Computed values

1. Si(100)-(2×1) with the dangling bond of each dimer atom saturated by H, band of the antisymmetric B-Cl stretch of Cl bonded to B (one mode per cell) at the reacting site after the step Si-H* + BCl3 → Si-BCl2* + HCl, in-plane cell area of 1.2 nm²: PBEsol (remark: the product may have lower forms) mean length of the stretching bonds 1.748 Å
2. amorphous SiO2 with 4.1 OH per nm², band of the O-H stretch of hydrogen-bonded OH bonded to Si (the highest in wavenumber of 3 such; one mode per cell) at the reacting site before the step O-H* + SiMe3Cl → O-SiMe3* + HCl, 1.5 nm² cell: rev-vdW-DF2 (remark: one small patch, and a learned potential made the glass) mean length of the stretching bonds 0.980 Å